(101) surface of α-cristobalite SiO2 with 4.9 Q³ silanols/nm², those unreacted O-H bonds that were held in place (3 per cell) around the step O-SiMe3* + SiCl4 → O-SiCl3* + SiMe3Cl (earlier: SiMe3(NMe2) binds at O-H and loses NMe2 as HNMe2), computational cell 1.6 nm² in area; finite-field PBEsol (remark: not checked against measurements; the product may have lower forms; each bond is taken as a local mode); sum of the infrared intensities of their stretching vibrations after the step, for light polarized along the surface normal 30 km/mol